crystal & symmetry & method & remark & E_form [eV per atom] \\
\hline
CaY4Rh5 & P4/mmm & optB88-vdW & doubtful: it includes the strain energy of another functional's geometry & -0.8 \\
Mg₂ZnCd₃Se₄Te₂ & Cm, monoclinic & PBEsol & - & -0.7 \\
PdPtSi₂ & Pmn2₁, orthorhombic & LDA & doubtful: it includes the strain energy of another functional's geometry & -0.7 \\
YTaN₂O & Pmc2₁, orthorhombic & LAK & - & -2.2 \\
ordered SrBiO₂Br₀.₅Cl₀.₅ & Pm, monoclinic & PBEsol & - & -2.1 \\
Ti₂Ta & P6/mmm, hexagonal & PET-MAD-S 1.6 (machine-learned potential) & - & 0.0 \\
CuIn₂AsS₂ & I-4m2, tetragonal & r2SCAN & - & -0.5 \\
ScRhCoIn & F-43m & SevenNet-0 (machine-learned potential) & - & -0.6 \\
ZrRhCuSi₂ & I-4m2, tetragonal & PET-MAD-S 1.6 (machine-learned potential) & - & -0.8 \\
Zn2HgBiI3 & Pm & vdW-DF3-opt1 & doubtful: it includes the strain energy of another functional's geometry & -0.4 \\
Y₃Pt₂AgIn₃ & P-62m, hexagonal & r2SCAN & - & -1.0 \\
YZrZn₂ & P4/mmm, tetragonal & MS-PBEl & doubtful: it includes the strain energy of another functional's geometry & -0.3 \\
ordered Mg₀.₂Hg₀.₄Zn₀.₄Te & I-4m2, tetragonal & HSE06 & - & -0.6 \\
Zr₂Ir₃In₂ & R-3m, rhombohedral & PBEsol & - & -0.6 \\
ZrTiGe & P-62m, hexagonal & SevenNet-l3i5 (machine-learned potential) & - & -0.5 \\
CuAsO₂ & P-1, triclinic & r2SCAN+D3(BJ) & - & -0.9 \\
Mg₂NiAl₃ & P6₃/mmc, hexagonal & SevenNet-l3i5 (machine-learned potential) & - & -0.3 \\
Li₄CuNCl₂ & Immm, orthorhombic & PET-MAD-S 1.6+D3(BJ) (machine-learned potential) & - & -1.3 \\
SrPdAgAs2 & P4/nmm & r2SCAN+D3(BJ)-ATM & - & -0.7 \\
Sc₅SiSe₂S₂ & C2/m, monoclinic & LDA & - & -1.8 \\
Al₃PAsSb & C222, orthorhombic & r2SCAN & - & -0.5 \\
Ta₄GaTe₂Se₂S₄ & Imm2, orthorhombic & HSE06 & - & -0.9 \\
AgHg₂BSe₄ & I-4, tetragonal & LDA & doubtful: it includes the strain energy of another functional's geometry & -0.1 \\
Hf3VN4 & Pm-3m & HSE06 & not the ground state; doubtful: it includes the strain energy of another functional's geometry & -1.7 \\